* InCrTe4 in C2/m: r2SCAN+rVV10 mean Bader atomic volume of indium 20.4 Å³, mean Bader atomic volume of chromium 12.6 Å³, mean Bader atomic volume of tellurium 33.9 Å³
* V2Fe2Co2GeSi in P-4m2: r2SCAN mean Bader atomic volume of vanadium 9.2 Å³, mean Bader atomic volume of iron 11.7 Å³, mean Bader atomic volume of cobalt 11.4 Å³, mean Bader atomic volume of germanium 13.8 Å³, mean Bader atomic volume of silicon 12.5 Å³
* BaZn11Al in C2/m: r2SCAN mean Bader atomic volume of barium 24.3 Å³, mean Bader atomic volume of zinc 16.4 Å³, mean Bader atomic volume of aluminum 12.9 Å³
* tetragonal Mg-Ti-Ir compound MgTi2Ir2 in P4/mbm: r2SCAN mean Bader atomic volume of magnesium 7.0 Å³, mean Bader atomic volume of titanium 9.7 Å³, mean Bader atomic volume of iridium 27.6 Å³
* monoclinic Y2Cr2Ge2C in C2/m: r2SCAN mean Bader atomic volume of yttrium 15.3 Å³, mean Bader atomic volume of chromium 13.0 Å³, mean Bader atomic volume of germanium 24.5 Å³, mean Bader atomic volume of carbon 15.9 Å³
* trigonal NaBa4Mn2O9 (sodium barium manganese oxide) in P321: r2SCAN+U mean Bader atomic volume of sodium 8.2 Å³, mean Bader atomic volume of barium 23.2 Å³, mean Bader atomic volume of manganese 6.6 Å³, mean Bader atomic volume of oxygen 13.9 Å³
* FePtO2 in R-3m: r2SCAN+U mean Bader atomic volume of iron 7.3 Å³, mean Bader atomic volume of platinum 18.0 Å³, mean Bader atomic volume of oxygen 10.6 Å³
* orthorhombic Y-Mg-Pd compound Y5MgPd6 in Immm: r2SCAN mean Bader atomic volume of yttrium 15.2 Å³, mean Bader atomic volume of magnesium 7.1 Å³, mean Bader atomic volume of palladium 27.5 Å³
* orthorhombic Sc-Zr-Pt compound ScZr3Pt2 in Pmc21: r2SCAN mean Bader atomic volume of scandium 12.1 Å³, mean Bader atomic volume of zirconium 15.7 Å³, mean Bader atomic volume of platinum 32.7 Å³
* monoclinic Sr-Pt-Sn compound SrPt2Sn2 in P21/m: r2SCAN mean Bader atomic volume of strontium 19.1 Å³, mean Bader atomic volume of platinum 27.1 Å³, mean Bader atomic volume of tin 21.4 Å³
* orthorhombic Nb-W-Re compound Nb3WRe in Cmcm: r2SCAN mean Bader atomic volume of niobium 14.7 Å³, mean Bader atomic volume of tungsten 18.9 Å³, mean Bader atomic volume of rhenium 20.8 Å³
* rhombohedral Sr-Pd-Ag compound Sr2Pd5Ag12 in R-3m: r2SCAN mean Bader atomic volume of strontium 19.3 Å³, mean Bader atomic volume of palladium 18.0 Å³, mean Bader atomic volume of silver 19.5 Å³
* tetragonal RhIr2InB (rhodium iridium indium boride) in P4/mmm: r2SCAN mean Bader atomic volume of rhodium 15.3 Å³, mean Bader atomic volume of iridium 17.7 Å³, mean Bader atomic volume of indium 14.2 Å³, mean Bader atomic volume of boron 5.6 Å³
* orthorhombic Y-Pd compound Y2Pd in Pnma: r2SCAN mean Bader atomic volume of yttrium 18.9 Å³, mean Bader atomic volume of palladium 38.7 Å³
* orthorhombic Ba5AlRh2O11 (barium aluminum rhodium oxide) in Pnma: r2SCAN mean Bader atomic volume of barium 23.4 Å³, mean Bader atomic volume of aluminum 3.4 Å³, mean Bader atomic volume of rhodium 10.2 Å³, mean Bader atomic volume of oxygen 14.4 Å³
* triclinic SnF3 (tin fluoride) in P-1: r2SCAN+rVV10 mean Bader atomic volume of tin 15.5 Å³, mean Bader atomic volume of fluorine 14.3 Å³
* Tl3Cd2Cl7 in Pbam: r2SCAN+rVV10 mean Bader atomic volume of thallium 29.6 Å³, mean Bader atomic volume of cadmium 17.9 Å³, mean Bader atomic volume of chlorine 29.9 Å³
* rhombohedral Mg3Cr3O8 (magnesium chromium oxide) in R-3m: r2SCAN+U mean Bader atomic volume of magnesium 5.0 Å³, mean Bader atomic volume of chromium 7.3 Å³, mean Bader atomic volume of oxygen 13.5 Å³
* Zr2Se in C2/m: r2SCAN mean Bader atomic volume of zirconium 19.5 Å³, mean Bader atomic volume of selenium 29.6 Å³
* trigonal PbPaUS6 (lead protactinium uranium sulfide) in P-31c: r2SCAN+rVV10 mean Bader atomic volume of lead 25.3 Å³, mean Bader atomic volume of protactinium 18.8 Å³, mean Bader atomic volume of uranium 18.4 Å³, mean Bader atomic volume of sulfur 30.6 Å³
* Kurrol's salt (sodium metaphosphate) in P21/c: r2SCAN mean Bader atomic volume of sodium 9.0 Å³, mean Bader atomic volume of phosphorus 2.9 Å³, mean Bader atomic volume of oxygen 17.4 Å³
* tetragonal Sc-Cu-In compound Sc5CuIn4 in P4/mmm: r2SCAN mean Bader atomic volume of scandium 13.3 Å³, mean Bader atomic volume of copper 22.7 Å³, mean Bader atomic volume of indium 30.9 Å³
* monoclinic Sc6Ge2BiTe3 in C2/m: r2SCAN mean Bader atomic volume of scandium 12.2 Å³, mean Bader atomic volume of germanium 33.2 Å³, mean Bader atomic volume of bismuth 38.3 Å³, mean Bader atomic volume of tellurium 38.4 Å³
* LaNi2Si2N in I4/mmm: r2SCAN mean Bader atomic volume of lanthanum 20.0 Å³, mean Bader atomic volume of nickel 14.4 Å³, mean Bader atomic volume of silicon 11.6 Å³, mean Bader atomic volume of nitrogen 14.3 Å³
* hexagonal Tm-Tl compound Tm5Tl3 in P63/mcm: r2SCAN mean Bader atomic volume of thulium 20.8 Å³, mean Bader atomic volume of thallium 38.8 Å³
* hexagonal Th-Pt-Ga compound ThPtGa in P-62m: r2SCAN mean Bader atomic volume of thorium 21.6 Å³, mean Bader atomic volume of platinum 25.1 Å³, mean Bader atomic volume of gallium 17.1 Å³
* cubic Ti-Ni-Pt-Al compound TiNiPtAl in F-43m: r2SCAN mean Bader atomic volume of titanium 9.2 Å³, mean Bader atomic volume of nickel 14.8 Å³, mean Bader atomic volume of platinum 25.1 Å³, mean Bader atomic volume of aluminum 6.5 Å³
* orthorhombic Yb2Pd3Ge5 (ytterbium palladium germanide) in Ibam: r2SCAN mean Bader atomic volume of ytterbium 16.5 Å³, mean Bader atomic volume of palladium 19.9 Å³, mean Bader atomic volume of germanium 18.5 Å³
* trigonal Ru-Pd-Pt compound RuPd7Pt4 in P-3m1: r2SCAN mean Bader atomic volume of ruthenium 14.1 Å³, mean Bader atomic volume of palladium 14.3 Å³, mean Bader atomic volume of platinum 16.1 Å³
* Cr3Co5 in Cmmm: r2SCAN mean Bader atomic volume of chromium 10.7 Å³, mean Bader atomic volume of cobalt 12.2 Å³
* orthorhombic Ca-Fe-In compound CaFe2In3 in Cmcm: r2SCAN mean Bader atomic volume of calcium 16.5 Å³, mean Bader atomic volume of iron 17.7 Å³, mean Bader atomic volume of indium 26.2 Å³
* tetragonal Ru-Al compound RuAl3 in P42/mnm: r2SCAN mean Bader atomic volume of ruthenium 40.3 Å³, mean Bader atomic volume of aluminum 9.6 Å³